DFT results

ordered In0.2Ga0.6Al0.2P (Cm) by PBEsol -> average ε∞ 10.29, mean long-wavelength refractive index 3.208